{"compound": "*CH2C(O)O + *O → *CHC(O)O + *OH on Mo(321)", "method": "r2SCAN+rVV10//rev-vdW-DF2", "remark": "not checked against measurements", "reaction energy (each species adsorbed separately) [eV]": 0.36}
{"compound": "the reaction CHC(CH)O* + O* → CHC(C)O* + OH* on Ru(10-15)", "method": "RPBE//rev-vdW-DF2", "remark": "not checked against measurements", "reaction energy (each species adsorbed separately) [eV]": 0.11}